Computed values

1. BaCdFSb (#129), (100) face, 9.3 Å film: PBE+D3(BJ) theoretical minimum vertical band gap 0.804 eV
2. AsSbSe2Te (#160), sheet, 3 layers: HSE06@PBE theoretical minimum vertical band gap 0.611 eV
3. LiNbO3-type LiO3Ta: PBE0@PBE theoretical minimum vertical band gap 6.281 eV; vs measured: smallest direct gap 4.9 eV (298 K)
4. ClCu, (110) film, about 9 Å thick, with F for the outermost Cl: PBE+D3(BJ) theoretical minimum vertical band gap 1.198 eV